{"formula": "tetragonal W2IrRu", "sg": "I4/mmm", "xc": "MACE-MPA-0 (machine-learned potential)", "compression modulus [GPa]": 313}